MgCuSnS4 (Imma), Zn substituting for Mg, 1 in 4 by r2SCAN meta-GGA => substitution energy E$_{sub}$ 1.67 eV
Li$_{2}$CuAsS$_{4}$ (I$\bar{4}$2m, no. 121), Cl dopant on a S site, 1 of 20 replaced by DFT (PBEsol) => substitution energy E$_{sub}$ -0.60 eV
VNi3Se4 (P-43m), Ta substituting for V, 1 in 4 by DFT-LDA (remark: doubtful: it includes the strain energy of another functional's geometry) => substitution energy E$_{sub}$ 0.29 eV
tetragonal tungstia (P4/ncc, no. 130), Hf dopant on a W site, 1 of 8 replaced by DFT (PBEsol) (remark: doubtful) => substitution energy E$_{sub}$ 0.20 eV
La$_{8}$GeP$_{3}$Te$_{4}$ (R$\bar{3}$m, no. 166), I dopant on a Te site (site 1 of 2), 1 of 8 replaced by DFT (PBEsol) => substitution energy E$_{sub}$ 0.39 eV
CuF3 (R-3c), Au substituting for Cu, 1 in 8 by r2SCAN meta-GGA (remark: doubtful) => substitution energy E$_{sub}$ 1.42 eV
titanium molybdenum antimonide Ti$_{2}$MoSb (P4/mmm, no. 123), Zr dopant on a Ti site, 1 of 16 replaced by AM05 (remark: doubtful: it includes the strain energy of another functional's geometry) => substitution energy E$_{sub}$ 0.24 eV
V-Pd-Al compound V$_{2}$Pd$_{9}$Al (P4/mmm, no. 123), Ta dopant on a vanadium site, 1 of 8 replaced by SevenNet-0 (machine-learned potential) => substitution energy E$_{sub}$ -1.37 eV